crystal; symmetry; theory; remark; result
B2 HgCa; -; DFT-r2SCAN; metallic, and in good metals electrons carry most of the heat; "κe (Wiedemann–Franz, 300 K) 68 W/(m·K); B/G 1.83; longitudinal sound velocity 3.11 km s⁻¹; vt 1.75 km s⁻¹; mean sound speed 1.94 km s⁻¹; Debye temperature TD 194 K; minimum lattice thermal conductivity κ_min 0.41 W/(m·K)"
Dy2Co3Si5; C2/c; DFT-r2SCAN; metallic, and in good metals electrons carry most of the heat; "B/G 1.57; longitudinal sound velocity 6.16 km s⁻¹; vt 3.61 km s⁻¹; mean sound speed 4.01 km s⁻¹; Debye temperature TD 489 K; minimum lattice thermal conductivity κ_min 1.3 W/(m·K)"
orthorhombic In8Ag3Ba3; Immm, orthorhombic; DFT-r2SCAN; -; "spectral position of the reflectivity minimum 550 nm; minimum reflectance of the dip 57 %"
monoclinic CuLi2Cl4; C2/m, monoclinic; r2SCAN+U; -; formation energy -1.49 eV atom⁻¹
tetragonal Al5PtY; P4/mmm, tetragonal; DFT-r2SCAN; -; "electric field gradient Vzz at Y 0.76 ×10²¹ V/m²; EFG asymmetry parameter η at the Y site 0.00"
tetragonal ScCuTeO6; P42nm, tetragonal; DFT-r2SCAN; -; average on-site plus induced spin moment μs per Cu 1.91 Bohr magnetons
tetragonal Ac2CaSi2; P4/mbm, tetragonal; DFT-r2SCAN; -; volume 30.3 Å^3/atom
tetragonal Cu2AgAsTe4; I-42m, tetragonal; r2SCAN+rVV10; -; maximum ρλ over the transport axes 107 ×10⁻¹⁶ Ω m²
tetragonal Y2Sb; I4/mmm, tetragonal; r2SCAN+rVV10; -; "ħω_p (intraband, unscreened) 2.87 eV; minimum unscreened plasma energy over polarizations 2.16 eV; first (lowest) plasmon energy 14.15 eV; solar-weighted absorptance of an optically thick sample 56 %; visible light transmittance of a 10 nm film 42 %; hyperbolic bandwidth 0.00 eV"
CaNiUS3; Cmcm; DFT-r2SCAN; -; effective mass of electrons 4.90 m_e
Ti2Ga; Cmcm; DFT-r2SCAN; -; "slope of ln(magnetic moment) vs. ln(volume) 2.72; modulus of hydrostatic compression 114 GPa"
monoclinic AlAuCu; C2/m, monoclinic; DFT-r2SCAN; -; "hyperbolic bandwidth 0.00 eV; average imaginary part of the interband relative permittivity (800–2500 nm) 39"
orthorhombic Rh5Mo4V; Pmmm, orthorhombic; DFT-r2SCAN; -; "free-carrier plasma frequency 6.55 eV; root-mean-square Fermi velocity 6.13 ×10⁵ m/s; ρλ 7.48 ×10⁻¹⁶ Ω m²; ħω_p,min 5.89 eV; maximum plasma frequency 6.89 eV; resistivity–mean free path product along the best axis 6.62 ×10⁻¹⁶ Ω m²"
tetragonal Ga4InRhY; P4/mmm, tetragonal; DFT-r2SCAN; -; "ħω_p (intraband, unscreened) 5.02 eV; minimum unscreened plasma energy over polarizations 4.23 eV; first (lowest) plasmon energy 13.87 eV; solar-weighted absorptance of an optically thick sample 41 %; visible light transmittance of a 10 nm film 20 %; hyperbolic bandwidth 0.00 eV"
orthorhombic In4Pd2Tm5; Pbam, orthorhombic; DFT-r2SCAN; -; "mean Bader basin volume V_Bader of Tm 17.2 Å³; mean Bader basin volume V_Bader of Pd 24.9 Å³; mean Bader basin volume V_Bader of In 30.0 Å³"
Li3IrH4; Cmcm; DFT-r2SCAN; -; formation energy -0.48 eV atom⁻¹